{"compound": "CrInTe4", "space_group": "P2/m", "method": "PBEsol", "net spin moment [μ_B/atom]": 0.00}
{"compound": "tetragonal Hf2CN", "space_group": "P4/nmm, tetragonal", "method": "PBEsol", "atomic volume [Å3/atom]": 11.8}